CoSi (cobalt monosilicide) (space group P213, No. 198), suspended (110)-oriented film, 0.62 nm in thickness,, 12 atomic layers, both faces Si-terminated and cut 0.58 Å above the next Co/Si layer, with 3.7 O atoms/nm² adsorbed in an ordered layer on the top face
functional: PBEsol on rescaled r²SCAN geometries
remark: functionals differ widely on its moments
electronic density of states D(EF) per atom of the conducting material: 0.742 states/(eV atom)

Pd2Al3 (space group P-3m1), free-standing 0.63 nm thick (11-20) film, 3 atomic layers
functional: PBEsol on rescaled r²SCAN geometries
N(EF): 0.428 states/(eV atom)